DFT results

Mg3Zn2Te5 (space group I-4m2), +0.75% uniaxial strain along [001]
functional: r2SCAN+D3(BJ)
one-third of the trace of the high-frequency dielectric tensor: 5.973
static refractive index n(0) averaged over directions: 2.444
optical birefringence (extraordinary minus ordinary): -0.031